Simulation summary

Calculations on tetragonal Ag1 Er1 Te2 (P$\bar{4}$2$_{1}$m) (temperature: 300) with HSE06 yield a lattice thermal conductivity along the c axis at 300 K (BTE, HSE06) of 1.22 W/m-K.